Calculated properties

[r²SCAN+U] AcFeIrO6 (space group P312): DOS effective mass m_d* of the conduction band = 1.9 mₑ, conduction band effective density of states N_c at 300 K = 6.6e+19 cm⁻³, energy of the next same-spin conduction band above the lowest conduction band = 0.42 eV, effective mass (holes) = 5.2 mₑ, m*_DOS,h = 8.3 mₑ, N_V (300 K) = 6e+20 cm⁻³
[DFT-r2SCAN] Co₃Ni₂Rh₂ (space group C2/m, no. 12): mean net atomic charge of Co from Bader analysis = 0.19 e, mean net atomic charge of Ni from Bader analysis = 0.00 e, mean net atomic charge of Rh from Bader analysis = -0.28 e